HSE06 predicts that the (110) surface plane of cubic Cs2MnCl6 (Fm-3m) (14.3 Å slab) has an E_vac − E_CBM of 5.53 eV.

HSE06 gives the (110) surface plane of cubic NH4At (P-43m) (6.2 Å slab) an E_vac − E_CBM of 2.21 eV.

AM05 predicts that the (010) surface of Cd3O2S (Cc) (11.3 Å film) has an E_vac − E_CBM of 5.03 eV.

PBEsol gives a nanosheet of ordered W0.5Mo0.5SSe (remark: doubtful) an E_vac − E_CBM of 3.53 eV.

HSE06+D3(BJ) predicts that a nanosheet of rhombohedral BiSbSeTe2 (R-3m) (3 layers thick) (remark: doubtful) has an E_vac − E_CBM of 4.45 eV.

r²SCAN gives the (010) surface plane of monoclinic Ca2AlGeAs (P21/m) (12.7 Å slab) an E_vac − E_CBM of 3.13 eV.

r2SCAN+D3(BJ) predicts that a nanosheet of triclinic ordered ReS1.5Se0.5 (P-1) (2 layers thick) has an E_vac − E_CBM of 4.53 eV.

r²SCAN gives the (010) surface plane of orthorhombic K2VCl3F (Immm) (12.2 Å slab) (remark: not the ground state) an E_vac − E_CBM of 2.01 eV.

PBEsol predicts that the (10-10) surface plane of trigonal MgZn5Se4Te2 (P31m) (12.4 Å slab) has an E_vac − E_CBM of 3.70 eV.

PBEsol gives the (001) surface of PbPo (Fm-3m) (6.6 Å film) an E_vac − E_CBM of 3.51 eV.

HSE06 gives the (100) surface plane of orthorhombic MgPb2Sn2Se5 (Imm2) (8.3 Å slab) an E_vac − E_CBM of 3.23 eV.

HSE06 gives the (11-20) surface of K6O2Se (P-31m) (6.9 Å film) an E_vac − E_CBM of 0.99 eV.

HISS+SOC gives the (100) surface plane of orthorhombic CsAc2F7 (Cmmm) (3.9 Å slab) an E_vac − E_CBM of 1.95 eV.

GAM gives the (001) surface plane of orthorhombic BiInSe3 (Pnma) (13.5 Å slab) an E_vac − E_CBM of 4.05 eV.

r²SCAN gives S substituting for Se (3-fold site) in a sheet of Bi2Se2Te (25% S) (remark: doubtful) an E_vac − E_CBM of 4.42 eV.

LDA predicts that a nanosheet of rhombohedral Na2HfI6 (R-3) (1-layer) has an E_vac − E_CBM of 4.38 eV.

r2SCAN+rVV10 predicts that the (010) surface plane of orthorhombic BaNiGe (Pnma) (4.2 Å slab) has an E_vac − E_CBM of 2.29 eV.

PBEsol predicts that the (110) surface plane of cubic CsBaIrH6 (F-43m) (5.8 Å slab) has an E_vac − E_CBM of 1.24 eV.

r²SCAN predicts that the (11-20) surface plane of rhombohedral HgBiAs (R3m) (10.0 Å slab) has an E_vac − E_CBM of 3.67 eV.

HSE12 predicts that a nanosheet of rhombohedral nickel(IV) oxide (NiO2) (R-3m) (1-layer) has an E_vac − E_CBM of 6.65 eV.

HSE06 predicts that the (110) surface plane of tetragonal ordered HgSe0.5Te0.5 (I-42d) (4.5 Å slab) has an E_vac − E_CBM of 3.73 eV.

r²SCAN gives a nanosheet of monoclinic HfTeSe4 (C2/m) (3 layers thick) an E_vac − E_CBM of 4.65 eV.

PBEsol predicts that the (110) surface plane of orthorhombic Ag2HgGeSe2Te2 (Fmm2) (15.3 Å slab) has an E_vac − E_CBM of 4.50 eV.

HISS gives the (100) surface of CsAlCl4 (Pnma) (5.8 Å film) an E_vac − E_CBM of 1.51 eV.